Computed values

(O2)_i in a-InGaZnO4, site next to a void, relaxing at q = 0 to triplet O2 with no O–metal bonds by HISS (remark: a learned potential made the glass; not checked against measurements, and a related check on crystals missed; one site in one model; includes a lasting rearrangement of the glass) => effective correlation energy U 0.84 eV